Calculated properties

r²SCAN+rVV10 gives AlN (wurtzite), Ca content 25% and Si content 25% of cation sites (σ = 0, Al24Ca12Si12N48 SQS (one configuration), lowest path found for P reversal of 48 f.u., no constraint on the path) (remark: not checked against measurements; the path passes a structure below both polar states) a polarization switching barrier of 27.0 meV per formula unit.
PBEsol predicts that polar orthorhombic (Pca21) HfO2 with Dy on 6.25% of the cation sites and compensating vacancies on 1.56% of the O sites (stress-free, one quasi-random Hf30Dy2O63 cell, uniform polarization reversal through the tetragonal structure) (remark: not checked against measurements; the tetragonal structure is distorted) has a polarization switching barrier of 63.0 meV per formula unit, a relative energy of the reversed state (initial state = 0, dopants not redistributed) of 17.1 meV per formula unit and a spontaneous polarisation along c, taken as half the switched charge of 49.6 μC/cm².
PBEsol gives polar orthorhombic (Pca21) ZrO2 with Al on 3.12% of the cation sites, Sc on 3.12% of the cation sites and compensating vacancies on 1.56% of the O sites (stress-free, one quasi-random Zr30AlScO63 cell, uniform polarization reversal with the polar and spacer layers swapping roles) (remark: not checked against measurements) a polarization switching barrier of 37.8 meV per formula unit, a relative energy of the reversed state (initial state = 0, dopants not redistributed) of 22.3 meV per formula unit and a spontaneous polarisation along c, taken as half the switched charge of 48.5 μC/cm².
HSE06 on r²SCAN+rVV10 geometries gives polar orthorhombic (Pca21) Hf0.5Zr0.5O2 with Y on 6.25% of the cation sites and compensating vacancies on 1.56% of the O sites ((001) film at +3% biaxial strain, one quasi-random Hf15Zr15Y2O63 cell, uniform polarization reversal with oxygen crossing the cation planes, through Pbcm) (remark: not checked against measurements) a polarization switching barrier of 198.2 meV per formula unit.
LDA gives wurtzite AlN with Zn on 8.33% of the cation sites and Si on 8.33% of the cation sites ((0001) film at +2% biaxial strain, one quasi-random Al40Zn4Si4N48 cell, uniform polarization reversal through the layered hexagonal structure) (remark: not checked against measurements) a polarization switching barrier of 281.7 meV per formula unit, a relative energy of the reversed state (initial state = 0, dopants not redistributed) of 0.7 meV per formula unit and a spontaneous polarisation along c, taken as half the switched charge of 127.9 μC/cm².
PBEsol gives cation–anion codoped Pca2₁ ZrO2 (Ga on 6.25% of cation sites, F on 3.12% of anion sites) (σ = 0, Zr30Ga2O62F2 SQS (one configuration), lowest path found for P reversal of 32 f.u., no constraint on the path) (remark: not checked against measurements; its saddle is one of uniform reversal) a polarization switching barrier of 33.3 meV per formula unit.
LDA gives Mg,O-codoped wurtzite Al0.67Sc0.33N with 4.17% of the cation sites occupied by Mg and 4.17% of the anion sites by O (zero pressure, single Al30Sc16Mg2N46O2 SQS realization, uniform (no nucleation or domain walls) switching through the layered hexagonal structure) (remark: not checked against measurements) a polarization switching barrier of 37.1 meV per formula unit and a relative energy of the reversed state (initial state = 0, dopants not redistributed) of 6.2 meV per formula unit.
PBEsol gives wurtzite GaN with Mg on 16.7% of the cation sites and Si on 16.7% of the cation sites (stress-free, one quasi-random Ga32Mg8Si8N48 cell, lowest unconstrained path found for polarization reversal in 48 formula units) (remark: not checked against measurements) a polarization switching barrier of 98.1 meV per formula unit.
PBEsol predicts that polar orthorhombic (space group No. 29, Pca2_1) HfO2 containing Mo on 6.25% of cation sites and compensating cation-site vacancies on 3.12% of cation sites (σ = 0, Hf29Mo2O64 SQS (one configuration), lowest path found for P reversal of 32 f.u., no constraint on the path) (remark: not checked against measurements; the saddle is unconfirmed) has a polarization switching barrier of 42.7 meV per formula unit.
PBEsol gives the polar Pca2₁ phase of Hf0.5Zr0.5O2 with 3.12 cat.% Ca and compensating vacancies on 1.56% of O sites ((111) epitaxial film, biaxial strain of -2%, alloy modelled by one Zr16Hf15CaO63 SQS, spatially uniform switching where the spacer layers turn polar and the polar layers turn into spacers) (remark: not checked against measurements) a polarization switching barrier of 43.8 meV per formula unit, a relative energy of the reversed state (initial state = 0, dopants not redistributed) of 26.5 meV per formula unit and a spontaneous polarisation along c, taken as half the switched charge of 51.9 μC/cm².
LDA predicts that AlN (wurtzite), Ca content 12.5% and Si content 12.5% of cation sites (zero pressure, single Al36Ca6Si6N48 SQS realization, uniform (no nucleation or domain walls) switching through the layered hexagonal structure) (remark: not checked against measurements) has a polarization switching barrier of 222.9 meV per formula unit, a relative energy of the reversed state (initial state = 0, dopants not redistributed) of -7.0 meV per formula unit and a spontaneous polarisation along c, taken as half the switched charge of 130.7 μC/cm².
PBEsol gives yttrium- and scandium-doped Pca2_1 ZrO2 with the two dopants on 3.12% and 3.12% of the cation sites respectively and 1.56% of the O sites vacant for charge compensation (zero stress, single Zr30YScO63 SQS, homogeneous polarization switching via the tetragonal phase) (remark: not checked against measurements) a polarization switching barrier of 31.0 meV per formula unit, a relative energy of the reversed state (initial state = 0, dopants not redistributed) of 7.5 meV per formula unit and a spontaneous polarisation along c, taken as half the switched charge of 49.9 μC/cm².
HSE06 on r²SCAN+rVV10 geometries gives GaN (wurtzite), Zn content 4.17% and Hf content 4.17% of cation sites (σ = 0, Ga44Zn2Hf2N48 SQS (one configuration), lowest path found for P reversal of 48 f.u., no constraint on the path) (remark: not checked against measurements) a polarization switching barrier of 106.3 meV per formula unit.
r²SCAN+rVV10 gives wurtzite Al0.67Sc0.33N alloyed with B at 16.7% of the cation sites ((0001) film with εxx = εyy = -1% in the film plane, one Al24Sc16B8N48 SQS supercell, all dipoles reversed together via the layered hexagonal structure) (remark: not checked against measurements) a polarization switching barrier of 262.6 meV per formula unit and a relative energy of the reversed state (initial state = 0, dopants not redistributed) of 29.1 meV per formula unit.
LDA gives wurtzite Al0.75Sc0.25N:Zr with 12.5% cation-site substitution and 4.17% of cation sites vacant for charge compensation (zero pressure, single Al28Sc12Zr6N48 SQS realization, uniform (no nucleation or domain walls) switching through the layered hexagonal structure) (remark: not checked against measurements) a polarization switching barrier of 47.9 meV per formula unit, a relative energy of the reversed state (initial state = 0, dopants not redistributed) of 33.7 meV per formula unit and a spontaneous polarisation along c, taken as half the switched charge of 84.8 μC/cm².
r2SCAN gives wurtzite Al0.67Sc0.33N with Ca on 8.33% of the cation sites and O on 8.33% of the anion sites (stress-free, one quasi-random Al28Sc16Ca4N44O4 cell, lowest unconstrained path found for polarization reversal in 48 formula units) (remark: not checked against measurements) a polarization switching barrier of 63.9 meV per formula unit.